DFT results

Formula, Symmetry, Functional, Compression modulus [GPa]
Li₃MgHf₁₂N₁₆, "Amm2, no. 38", DFT-r2SCAN, 249
MgScGaTiO₆, "R3, no. 146", DFT-r2SCAN, 193
LaHS, "P6₃/mmc, no. 194", DFT-r2SCAN, 83
BiCuO₂, "P2₁/m, no. 11", DFT-r2SCAN, 49
C12H14BN, P1, r2SCAN+D4, 9
Y₅Sb₄Se, "I4/m, no. 87", DFT-r2SCAN, 67
Y₂O₂S, "Immm, no. 71", DFT-r2SCAN, 103
La₅Sn₃O, "I4/mcm, no. 140", r2SCAN+rVV10, 49